Calculated properties

Measurements on MgGeO3 (R-3) find a density of 4.97 g/cm³ (ilmenite). According to r2SCAN, MgGeO₃ ilmenite has a mass density of 4.96 g/cm3, a signed distance to the hull of all other phases (positive above) of 9 meV/atom and a crystal binding energy relative to isolated atoms of 5.16 eV per atom.
At the r2SCAN level, orthorhombic Mn-Fe-Ga compound MnFe₃Ga₂ [Cmmm] shows a mass density of 7.83 g/cm3, a signed distance to the hull of all other phases (positive above) of 74 meV/atom, a crystal binding energy relative to isolated atoms of 3.91 eV per atom and a Fermi-level density of states of 0.48 per eV per atom.
According to r2SCAN, hexagonal BaGaGe (barium gallium germanide) [P-6m2] has a mass density of 5.59 g/cm3, a signed distance to the hull of all other phases (positive above) of 9 meV/atom, a crystal binding energy relative to isolated atoms of 3.56 eV per atom and a Fermi-level density of states of 0.42 per eV per atom.
According to r2SCAN, orthorhombic MnFe₄Ge (manganese iron germanide) [Cmmm] has a mass density of 7.91 g/cm3, a signed distance to the hull of all other phases (positive above) of 94 meV/atom, a crystal binding energy relative to isolated atoms of 4.29 eV per atom and a Fermi-level density of states of 0.71 per eV per atom.